formula, space group, theory, high-frequency relative permittivity, ionic dielectric constant, refr. index, birefringence, normal-incidence reflectance below the band gap, electronic dipole polarizability [Å³ per formula unit]
Ba3MnSb2O9, No. 15, r2SCAN+U and HSE06, 3.81, 16.0, 1.95, 0.036, 0.104, 25.6